First-principles data

(110) Sc2HfCu surface [P4/mmm], 4.4-Å-thick slab by DFT (LDA) (remark: doubtful: it includes the strain energy of another functional's geometry) -> surface energy 1.5 J/m2
Al2Se5 [Cc] by DFT (LDA) -> calculated VBM–CBM gap 1.6 eV
AgInTe2 [P-4m2], neutral Te vacancy, 32-atom cell, from the pure elements by DFT-HSE06 (remark: doubtful: it includes the strain energy of another functional's geometry) -> defect formation enthalpy ΔH_f 2.2 eV
Sc4MoAl3 [Fmmm] by DFT-HSE06 -> volume per atom 19 Å³/atom
B2 ScZn, neutral Vac_Zn center, cell size N_atoms = 32 by DFT (LDA) -> DOS near E_F (about ±0.4 eV) 0.981 states/eV per atom
NiPt3Ag5 [Imm2] by DFT-PBEsol -> E_f 0.1 eV/atom
Ag6NiF8 [R-3], neutral He_i center, 30-atom host supercell, chemical potentials taken from the elemental phases by OFR2 (remark: doubtful: it includes the strain energy of another functional's geometry) -> defect formation enthalpy ΔH_f 0.5 eV
ordered In0.125Ga0.25Al0.625As [Cm], Tl_Al center (site 1 of 5), on 1 of 10 sublattice sites by optB88-vdW (remark: doubtful: it includes the strain energy of another functional's geometry) -> energy of substitution 1.7 eV